amorphous Ga-Zn oxide (Ga:Zn = 1:5), O atom (bonded to 2 Ga and 2 Zn; 3.92 Å from the defect) at interstitial H (charge +1; as a hydroxyl; nearest metals Zn at 2.6 Å, Zn at 2.7 Å, Zn at 2.8 Å, Zn at 3.0 Å and Zn at 3.0 Å) by HSE06 on r²SCAN geometries (remark: such values missed their lab check; a learned potential made the glass; includes a lasting rearrangement of the glass; the sign means little, as η is near 1) → quadrupole coupling C_Q of ¹⁷O 2.85 MHz
electron-induced ion-pair dissociation of gaseous SiF3(NiPr2) into the SiF3⁻ anion and a rearranged NiPr2⁺ cation by ωB97M-V//ωB97X-D3(BJ) (remark: not checked against measurements) → thermochemical threshold energy at 0 K 7.14 eV
bare amorphous InGaZnO4, C atom (in C9H17N2Zr; bonded to 3 H and N; one of 4 alike) of reacted ZrCp(NMe2)3 (split into C9H17N2Zr (on O and Zn) and C2H6N (on Ga)), coverage 0.86 per nm² by r²SCAN ΔSCF on r²SCAN+rVV10 geometries (remark: its lab check passed, but had no case like this; one small patch, and a learned potential made the glass; other products may be lower) → core-level C 1s binding energy (from the vacuum level of the adsorbate-free surface, calibrated to one measured line) 291.61 eV
gaseous GaH3(PH3), name: trihydrido(phosphine)gallium by binary-encounter-Bethe (BEB) theory on Hartree-Fock orbitals with an ωB97M-V threshold (remark: not checked against measurements) → total electron-impact ionization cross section at 12 eV 0.612 Å², total electron-impact ionization cross section at 15 eV 1.87 Å², total electron-impact ionization cross section at 20 eV 4.08 Å², total electron-impact ionization cross section at 30 eV 6.93 Å², total electron-impact ionization cross section at 50 eV 8.90 Å², total electron-impact ionization cross section at 70 eV 9.09 Å²